[r2SCAN with HSE06 band edges] La2 Mg1 Ni1 O6 [R-3, No. 148], N_O center: emission width at 300 K (hole capture at charge -1) = 0.45 eV
[DFT-HSE06] Ag1 In1 S1 Te1 [Cc, No. 9], Mn_In center: transition level above valence band (0/-1) = 0.18 eV, transition level below conduction band (0/-1) = 0.97 eV